An O atom (bonded to 4 Zn; 3.07 Å from the defect) at an O vacancy holding one H (charge -1; as H on metal; the missing O was bonded to 1 In, 1 Ga and 2 Zn; nearest metals Zn at 1.6 Å, In at 1.6 Å, Zn at 2.1 Å, Zn at 2.4 Å and Ga at 2.9 Å) in amorphous In-Ga-Zn-O (In:Ga:Zn = 1:1:4) was studied in LAK on r2SCAN geometries (remark: such values missed their lab check; a learned potential made the glass; it may ionize in a larger cell; metals trap two of the electrons, and in HSE06 such forms are almost never as stable as charge +1), where its ¹⁷O C_Q equals -2.41 MHz.